Formula, Space group, Theory, Volume per atom [Å^3/atom]
YRuRhB2, "Fdd2, no. 43", GGA-PBE, 14.4